DFT results

## AlP3O9 (Cc)
r²SCAN+rVV10 results
formation energy per atom: -2.58 eV/atom

## BeMg2N2 (I4/mmm)
hybrid DFT (HSE06) results
calculated min. direct gap: 2.67 eV

## Hf3Zr2Ni2 (Cmmm)
DFT (r2SCAN) results
compression modulus: 117 GPa

## NiCu2SiO5 (C2/m)
r²SCAN+U results
V/N: 11.6 Å³/atom

## W2Y2O7 (C2/m)
r²SCAN+U results
G: 96 GPa
modulus of elasticity: 246 GPa

## ZrBe2 (P6/mmm)
DFT (r2SCAN) results
ρ_calc: 4.43 g/cc
E_coh: 4.61 eV/atom
electronic DOS g(EF): 0.559 per eV per atom
experimental value: density 4.429 g/cm³ (X-ray density)

## Fe5GeB2 (I4/mcm)
DFT (r2SCAN) results
magnetic moment: 1.46 μB/atom

## RbCu2S3 (Cmcm)
r²SCANh results
calculated electronic band gap: 0.00 eV

## ScCl3 (C2/m)
r²SCAN+rVV10 results
magnetic moment: 0.00 μB/atom

## AgLi2F6 (P42/mnm)
DFT (r2SCAN) results
max. atomic moment: 0.39 μB
μ0M: 0.00 T
energy by which FM order is favored over the best competing order: -28 meV per magnetic atom

## (120) AuK3Ge4 surface (Pmmn)
DFT (r2SCAN) results
remark: perhaps lowered by a distortion
surface energy: 0.32 J m-2

## Ca2Al2Sn2O9 (Pbcn)
hybrid DFT (HSE06) results
calculated min. direct gap: 4.90 eV

## Mn3Zn2O8 (P63mc)
PBEsol+DMFT at 600 K, paramagnetic results
maximum instantaneous local moment along a single axis (DMFT): 3.15 μB
largest PM-state long-lived site magnetic moment along one axis calculated with DMFT: 2.95 μB
paramagnetic DFT+DMFT gap: 1.87 eV

## (100) FeZnBa2LiN3 surface (Cc)
DFT (r2SCAN) results
remark: may be polar
surface energy: 0.60 J m-2

## Ni2BaP2 (I4/mmm)
PBEsol+DMFT at 600 K with a fixed double counting, paramagnetic results
band gap of the paramagnetic state from DMFT: 0.0 eV
m*/m_DFT from DMFT: 1.19
DMFT Sommerfeld coefficient Cel/T per formula unit: 9.0 mJ/(mol K²)
maximum instantaneous local moment along a single axis (DMFT): 1.01 μB
largest PM-state long-lived site magnetic moment along one axis calculated with DMFT: 0.07 μB
experimental value: band gap 0 eV (122 type, a metal, no gap)

## NbRbF6 (R-3)
DFT (r2SCAN) results
ρ_calc: 3.75 g/cc
E_compound − E_competing phases: -53 meV/atom
E_coh: 4.97 eV/atom